{"compound": "aqueous cleavage of the Si-N bond of Si(OPO(OH)2)(OH)2-NHSiH3 (a cluster model of nitride in phosphoric acid) by HF with H3PO4", "system": "3 additional explicit water molecules, 1 M preassociated etchant, associative pathway", "method": "PBE0-D3(BJ)/SMD//B3LYP-D4", "remark": "this method missed its lab check", "Gibbs energy of the third intermediate relative to the separated reactants (adduct, 25 °C) [kJ/mol]": -50.7, "Gibbs energy of the fourth transition state relative to the separated reactants (Si-N breaks, 25 °C) [kJ/mol]": -21.6, "Gibbs energy of the product complex relative to the separated reactants (25 °C) [kJ/mol]": -98.9}
{"compound": "rupture of the Si–N linkage of the SiF₂-NH moiety in a ring-shaped silicon nitride model cluster, SiF₂NH(SiH₂NH)₃, by HF in water", "system": "3 extra explicit H2O, [etchant] = 1 M, associative pathway", "method": "LC-ωPBE-D3(BJ)/SMD//B3LYP-D4", "remark": "this method missed its lab check", "Gibbs energy of the third intermediate relative to the separated reactants (adduct, 25 °C) [kJ/mol]": 7.2, "Gibbs energy of the fourth intermediate relative to the separated reactants (adduct, 25 °C) [kJ/mol]": 9.5, "Gibbs energy of the fourth transition state relative to the separated reactants (3 H transfers, 25 °C) [kJ/mol]": 22.2, "Gibbs energy of the fifth intermediate relative to the separated reactants (adduct, 25 °C) [kJ/mol]": -53.9, "Gibbs energy of the fifth transition state relative to the separated reactants (Si-N breaks, 25 °C) [kJ/mol]": -14.4, "Gibbs energy of the product complex relative to the separated reactants (25 °C) [kJ/mol]": -46.8}
{"compound": "the aqueous cleavage of the Si-Si bond of SiF2-Si on an edge of a ten-atom cage cut from silicon and capped with H, as on a (100) face (a cluster model of silicon) by water (helped by NH3)", "system": "3 further explicit waters, etchant at 1 mol/L, associative path", "method": "PBE0-D3(BJ)/SMD//B3LYP-D4", "remark": "this method missed its lab check", "Gibbs energy of the third intermediate relative to the separated reactants (with the bond broken and a new group on the center, 25 °C) [kJ/mol]": -2.8, "Gibbs energy of the fourth transition state relative to the separated reactants (H transfer, 25 °C) [kJ/mol]": -0.1, "Gibbs energy of the product complex relative to the separated reactants (25 °C) [kJ/mol]": -77.8}
{"compound": "aqueous SiF₃-NHSi(CH₃)₃ + F⁻ reaction (Si–N cleavage, SiCN cluster model)", "system": "3 extra explicit H2O, [etchant] = 1 M, associative pathway", "method": "PBE0-D3(BJ)/SMD//B3LYP-D4", "remark": "this method missed its lab check", "Gibbs energy of the third intermediate relative to the separated reactants (adduct, 25 °C) [kJ/mol]": -35.6, "Gibbs energy of the fourth transition state relative to the separated reactants (Si-N breaks, 25 °C) [kJ/mol]": -9.5, "Gibbs energy of the product complex relative to the separated reactants (25 °C) [kJ/mol]": -36.8}
{"compound": "the aqueous cleavage of the Si-O bond of SiF3-OSi(OH)3 (a cluster model of SiO2) by HF2⁻", "system": "1 further explicit water, etchant at 1 mol/L, associative path", "method": "PBE0-D3(BJ)/SMD//B3LYP-D4", "remark": "this method missed its lab check; with so few waters the separated reactants lie too high, so the etchant seems too reactive", "Gibbs energy of the third intermediate relative to the separated reactants (adduct, 25 °C) [kJ/mol]": -30.7, "Gibbs energy of the fourth transition state relative to the separated reactants (Si-O breaks, 25 °C) [kJ/mol]": -18.6, "Gibbs energy of the product complex relative to the separated reactants (25 °C) [kJ/mol]": -36.3}
{"compound": "aqueous cleavage of the Si-Si bond of SiH2(NH2)-SiH3 (a cluster model of silicon-rich nitride) by F⁻", "system": "3 extra explicit H2O, [etchant] = 1 M, associative pathway", "method": "r2SCAN-D4/SMD//B3LYP-D4", "remark": "this method missed its lab check", "Gibbs energy of the third intermediate relative to the separated reactants (adduct, 25 °C) [kJ/mol]": 18.6, "Gibbs energy of the fourth transition state relative to the separated reactants (Si-Si breaks, 25 °C) [kJ/mol]": 43.4, "Gibbs energy of the fourth intermediate relative to the separated reactants (with the bond broken and a new group on the center, 25 °C) [kJ/mol]": 1.7, "Gibbs energy of the fifth transition state relative to the separated reactants (H transfer, 25 °C) [kJ/mol]": -1.0, "Gibbs energy of the product complex relative to the separated reactants (25 °C) [kJ/mol]": -78.8}
{"compound": "reaction in which H₂O₂ keeps its own O–O bond while splitting the Zr–O bond of Zr(OSiH₃)₂(OH)–OSiH₃ (a cluster model of zirconium silicate) in water", "system": "1 M etchant, 3 more waters treated explicitly, bond from the metal to the incoming group forms first", "method": "ωB97M-V/SMD//B3LYP-D4", "remark": "this method missed its lab check; includes the metal's uptake of water; the metal may hold too few waters; forms with a further bridge, which can be much lower, were left out", "Gibbs energy of the third intermediate relative to the separated reactants (with the bond whole and a new group other than water on the metal, 25 °C) [kJ/mol]": -18.8, "Gibbs energy of the fourth transition state relative to the separated reactants (Zr-O breaks, 25 °C) [kJ/mol]": 10.6, "Gibbs energy of the product complex relative to the separated reactants (25 °C) [kJ/mol]": -13.1}
{"compound": "the aqueous cleavage of the Si-O bond of Si(OH)3-OSiH3 (a cluster model of SiO2) by water (helped by H3PO4)", "system": "3 further explicit waters, etchant at 1 mol/L, associative path", "method": "ωB97M-V/SMD//B3LYP-D4", "remark": "this method missed its lab check", "Gibbs energy of the third intermediate relative to the separated reactants (adduct, 25 °C) [kJ/mol]": 69.1}
{"compound": "Zr-O bond breaking by H₃PO₄(aq) in ZrO₂ modeled as a Zr(OH)F₂-OZr(OH)₃ cluster", "system": "1 M etchant, 3 more waters treated explicitly, bond from the metal to the incoming group forms first", "method": "ωB97M-V/SMD//B3LYP-D4", "remark": "this method missed its lab check; includes the metal's uptake of water; the metal may hold too few waters; forms with a further bridge, which can be much lower, were left out", "Gibbs energy of the third intermediate relative to the separated reactants (with the bond whole and a new group other than water on the metal, 25 °C) [kJ/mol]": -145.2, "Gibbs energy of the fourth transition state relative to the separated reactants (Zr-O breaks, 25 °C) [kJ/mol]": -100.5, "Gibbs energy of the product complex relative to the separated reactants (25 °C) [kJ/mol]": -114.1}
{"compound": "aqueous-phase scission of the Si-N linkage of the cluster Si(NH₂)₂(OH)-NH₂ (model for Si3N4) by HO₂⁻, keeping the anion's O-O bond unbroken", "system": "3 extra explicit H2O, [etchant] = 1 M, associative pathway", "method": "ωB97M-V/SMD//B3LYP-D4", "remark": "this method missed its lab check", "Gibbs energy of the third intermediate relative to the separated reactants (adduct, 25 °C) [kJ/mol]": 2.0, "Gibbs energy of the fourth transition state relative to the separated reactants (Si-N breaks, 25 °C) [kJ/mol]": 3.5, "Gibbs energy of the product complex relative to the separated reactants (25 °C) [kJ/mol]": -33.1}
{"compound": "In–O bond rupture upon HF₂⁻ attack on the In-silicate model compound In(OH)₂(H₂O)-OSi(OH)₃ in aqueous media", "system": "1 M etchant, 3 more waters treated explicitly, bond from the metal to the incoming group forms first", "method": "r2SCAN-D4/SMD//B3LYP-D4", "remark": "this method missed its lab check; includes the metal's uptake of water; the metal may hold too few waters; forms with a further bridge, which can be much lower, were left out", "Gibbs energy of the third intermediate relative to the separated reactants (with the bond whole and a new group other than water on the metal, 25 °C) [kJ/mol]": -69.2, "Gibbs energy of the fourth transition state relative to the separated reactants (In-O breaks, 25 °C) [kJ/mol]": -48.7, "Gibbs energy of the product complex relative to the separated reactants (25 °C) [kJ/mol]": -72.5}
{"compound": "aqueous Si-O bond rupture in the Si(NH₂)(OH)₂-OSiH₃ cluster model of Si oxynitride with H₃PO₄ and H₃O⁺ as co-reactants", "system": "3 additional explicit water molecules, 1 M preassociated etchant, associative pathway", "method": "ωB97M-V/SMD//B3LYP-D4", "remark": "this method missed its lab check", "Gibbs energy of the third intermediate relative to the separated reactants (adduct, 25 °C) [kJ/mol]": -6.9, "Gibbs energy of the fourth transition state relative to the separated reactants (Si-O breaks and H transfer, 25 °C) [kJ/mol]": 21.7, "Gibbs energy of the fourth intermediate relative to the separated reactants (adduct, 25 °C) [kJ/mol]": -32.1, "Gibbs energy of the fifth transition state relative to the separated reactants (H transfer, 25 °C) [kJ/mol]": 6.5, "Gibbs energy of the fifth intermediate relative to the separated reactants (adduct, 25 °C) [kJ/mol]": 3.9, "Gibbs energy of the sixth transition state relative to the separated reactants (Si-O breaks, 25 °C) [kJ/mol]": 9.2}
{"compound": "O-O-bond-conserving cleavage of the Si-N bond of SiF₃-N(SiH₃)₂ by H₂O₂ in water (cluster model of silicon nitride)", "system": "3 extra explicit H2O, [etchant] = 1 M, associative pathway", "method": "r2SCAN-D4/SMD//B3LYP-D4", "remark": "this method missed its lab check", "Gibbs energy of the third intermediate relative to the separated reactants (adduct, 25 °C) [kJ/mol]": 7.1, "Gibbs energy of the fourth transition state relative to the separated reactants (Si-O forms, 25 °C) [kJ/mol]": 33.1, "Gibbs energy of the fourth intermediate relative to the separated reactants (adduct, 25 °C) [kJ/mol]": 18.8, "Gibbs energy of the fifth transition state relative to the separated reactants (3 H transfers, 25 °C) [kJ/mol]": 17.9, "Gibbs energy of the fifth intermediate relative to the separated reactants (adduct, 25 °C) [kJ/mol]": 5.9, "Gibbs energy of the sixth transition state relative to the separated reactants (Si-N breaks and H transfer, 25 °C) [kJ/mol]": 22.8}
{"compound": "the aqueous cleavage of the Si-N bond of SiF2-NH in the ring SiF2NH(SiH2NH)3 (a cluster model of silicon nitride) by water", "system": "3 further explicit waters, in pure water, associative path", "method": "LC-ωPBE-D3(BJ)/SMD//B3LYP-D4", "remark": "this method missed its lab check", "Gibbs energy of the third intermediate relative to the separated reactants (adduct, 25 °C) [kJ/mol]": 1.0, "Gibbs energy of the fourth transition state relative to the separated reactants (Si-N breaks, 25 °C) [kJ/mol]": 18.3, "Gibbs energy of the product complex relative to the separated reactants (25 °C) [kJ/mol]": -25.0}
{"compound": "the aqueous cleavage of the Si-N bond of Si(OSiH3)2(NH2)-NHSiH3 (a cluster model of silicon oxynitride) by HF with H3PO4", "system": "3 further explicit waters, etchant at 1 mol/L, its parts already together, associative path", "method": "LC-ωPBE-D3(BJ)/SMD//B3LYP-D4", "remark": "this method missed its lab check", "Gibbs energy of the third intermediate relative to the separated reactants (adduct, 25 °C) [kJ/mol]": -81.6, "Gibbs energy of the fourth transition state relative to the separated reactants (Si-O breaks, 25 °C) [kJ/mol]": -24.0, "Gibbs energy of the fourth intermediate relative to the separated reactants (adduct, 25 °C) [kJ/mol]": -35.0, "Gibbs energy of the fifth transition state relative to the separated reactants (Si-O forms, 25 °C) [kJ/mol]": -1.4, "Gibbs energy of the fifth intermediate relative to the separated reactants (adduct, 25 °C) [kJ/mol]": -51.7, "Gibbs energy of the sixth intermediate relative to the separated reactants (adduct, 25 °C) [kJ/mol]": -61.7}
{"compound": "Si-O bond-breaking step in wet etching of Zr silicate by aqueous OH⁻ (cluster model SiF₃-OZr(OH)₃)", "system": "3 extra explicit H2O, [etchant] = 1 M, associative pathway", "method": "r2SCAN-D4/SMD//B3LYP-D4", "remark": "this method missed its lab check; includes the metal's uptake of water; the metal may hold too few waters; forms with a further bridge, which can be much lower, were left out", "Gibbs energy of the third intermediate relative to the separated reactants (adduct, 25 °C) [kJ/mol]": -83.1, "Gibbs energy of the fourth transition state relative to the separated reactants (Si-O breaks, 25 °C) [kJ/mol]": -50.6, "Gibbs energy of the product complex relative to the separated reactants (25 °C) [kJ/mol]": -82.5}